Formula  Space group  Case  Theory  Remark  Result
zirconium monogermanide  #225  -  r2SCAN+rVV10, fully quasi-harmonic  -  mean linear thermal expansion at 300 K in the full quasi-harmonic approximation by r2SCAN 7.7 10⁻⁶/K
Se5 Sn3 Tl4  #1  -  r2SCAN+rVV10  -  volume 30.6 Å³ per atom
S1 Se1 Ta1  #186  -  vdW-DF3-opt2  -  density 7.99 g/cm³; energy above competing phases 1 meV/atom; states at Fermi level 0.84 per eV per atom
gallium germanium telluride  #166  temperature: 600, doping: 20  r2SCAN  -  conductivity mass with 10²⁰ electrons per cm³ at 600 K 0.21 mₑ; complexity factor with 10²⁰ electrons per cm³ at 600 K 6.1; peak power factor with electrons at 600 K for 10 fs along the best axis 40.1 μW/(cm K²); conductivity mass with 10²⁰ holes per cm³ at 600 K 0.33 mₑ; complexity factor with 10²⁰ holes per cm³ at 600 K 1.2; peak power factor with holes at 600 K for 10 fs along the best axis 16.9 μW/(cm K²)
Cs3 O4 Sb1  #62  -  r2SCAN  -  electronic permittivity 2.88
Ba2Sb3  Immm  -  r2SCAN+rVV10, for the best-conducting or the mean polarisation  above a zero of ε1 at 1.07 eV that is too damped to count  energy of the lowest plasmon for the best-conducting or the mean polarisation 10.90 eV
P1 Pa1 Rh1  #194  -  r2SCAN  -  net magnetic moment 0.00 μB per atom
CaCuGa  Pnma  -  r2SCAN+rVV10  -  share of sunlight that a flat surface absorbs 36 %; plasmonic quality −ε1/ε2 at 633 nm 0.25; reflectance at 633 nm 57 %; transmittance of daylight through a film 10 nm thick 26 %; contrast of the reflectance between polarisations at 633 nm 12 points; mean ε2 of the transitions between bands from 800 to 2500 nm 36.0